| Formula | Space group | System | Theory | Remark | Result | observed |
|---|---|---|---|---|---|---|
| tetragonal ordered Sn0.5Ge0.5S2 | I-4, No. 82 | 1/1 SL | PBEsol | - | ΔHf -0.33 eV per atom | - |
| MnPtSe2S2 | P2/m | 4 + 4 superlattice | rev-vdW-DF2 | - | ΔHf -0.45 eV per atom | - |
| orthorhombic Co2 Mn2 Ti1 Zr1 | Imm2, No. 44 | 1/1 SL | PET-OMat-S (machine-learned potential) | - | bulk modulus B 139 GPa | - |
| monoclinic Ge2 N4 O1 S1 Si2 | Cm, No. 8 | 1/1 SL | SevenNet-l3i5 (machine-learned potential) | - | V/N 14.1 Å³/atom | - |
| orthorhombic Co6 Fe1 Ga4 Mn1 | Cmmm, No. 65 | 1/1 SL | r²SCAN | - | net magnetic moment μ 0.95 Bohr magnetons per atom | - |
| tetragonal Nb1 Pd1 Ta1 | P4/nbm, No. 125 | 2/2 SL | PBEsol | - | ΔHf -0.10 eV per atom | - |
| HfTiCr4 | Pmma | 2 + 2 superlattice | HSE06 | - | computed electronic band gap 0.00 eV | - |
| monoclinic Ge2 S1 Se1 Sn2 Te2 | Pm, No. 6 | - | r²SCAN+rVV10 | - | mean Ge–neighbor distance (3 nearest neighbors) 2.638 Å | - |
| rhombohedral Mo2 Nb3 Ta1 Ti1 | R-3m, No. 166 | 2/2 SL | r²SCAN | - | electronic density of states near the Fermi level (within about 0.4 eV) 1.015 states/eV per atom | - |
| Ru2Al3 | I4/mmm | - | LDA | doubtful: it includes the strain energy of another functional's geometry | ΔHf -0.68 eV per atom | - |
| monoclinic As2 C1 Cs2 | C2/m, No. 12 | - | PET-OMAD-S (machine-learned potential) | - | Hill-averaged shear modulus GH 5.40 GPa; Hill Young's modulus EH 13.95 GPa; highest Γ-point phonon frequency of the simulation cell 1097 1/cm; polycrystalline Poisson's ratio ν (Hill average) 0.293; polycrystalline longitudinal elastic wave velocity vl 2.232 km s⁻¹; vt (polycrystal) 1.208 km s⁻¹ | - |
| scandium(III) selenide | - | isolated sheet, bilayer, 0° twist, Se over deeper-lying Se | N12-SX | - | electron affinity 4.55 eV | - |
| BaMg2Pt | Cmcm | - | MACE-MPA-0 (machine-learned potential) | - | V/N 27.2 Å³/atom | - |
| orthorhombic ordered Sn0.5Ge0.5Se2 | P222_1, No. 17 | 4/4 SL | r²SCAN | - | median energy of optical excitations 4.960 eV | - |
| monoclinic Hf2 S7 Sn1 Te1 Zr1 | Cm, No. 8 | 1/1 SL | LDA | - | electronic density of states near the Fermi level (within about 0.4 eV) 0.122 states/eV per atom | - |
| Ni2Pd2Si | Cmmm | 1 + 1 superlattice | WC | - | electronic density of states near the Fermi level (within about 0.4 eV) 0.793 states/eV per atom | - |
| orthorhombic Br1 Cl1 Cr1 F1 In1 | Pmmm, No. 47 | 3/3 SL | r²SCAN | - | mean Cl–neighbor distance (2 nearest neighbors) 2.596 Å | - |
| orthorhombic As1 B1 Ge1 Si1 | I2_12_12_1, No. 24 | 1/1 SL | PET-MAD-S 1.6 (machine-learned potential) | - | ΔHf -0.01 eV per atom | - |
| TaWAs2 | Pmc21 | 1 + 1 superlattice | PET-OMat-S (machine-learned potential) | - | ΔHf -0.21 eV per atom | - |
| V2AlC MAX phase | P63/mmc | - | r²SCAN | - | lattice constant a 2.886 Å; lattice parameter c 13.12 Å; mass density 4.944 g/cm3; mean distance to the closest neighbouring atom 2.190 Å; mean Al–neighbor distance (12 nearest neighbors) 2.803 Å | a = 2.91, c = 13.1 Å (MAX phase, single crystal), density = 4.8 g/cm³ (211 MAX phase) |
| hexagonal C1 Nb2 Si1 | P6_3/mmc, No. 194 | - | PBEsol | - | electronic density of states near the Fermi level (within about 0.4 eV) 0.383 states/eV per atom | - |
| Ca2Mg4Se3S3 | P2/c | 2 + 2 superlattice | PET-OMat-S+D3(BJ) (machine-learned potential) | - | bulk modulus B 67 GPa | - |
| hexagonal Al1 Au2 Mg1 | P6_3/mmc, No. 194 | - | PET-OMAD-S (machine-learned potential) | - | V/N 17.6 Å³/atom | - |
| rhombohedral Cd1 Ga2 O5 Zn1 | R3m, No. 160 | 1/1 SL | MACE-MPA-0 (machine-learned potential) | - | ΔHf -1.64 eV per atom | - |